We ran rSCAN on ZnCd5S2SeTe3 (space group Cm) (remark: doubtful: it includes the strain energy of another functional's geometry) and found that its energy of mixing from Cd6S2SeTe3 and Zn6S2SeTe3 in the Cm structure is 8.187 meV/atom.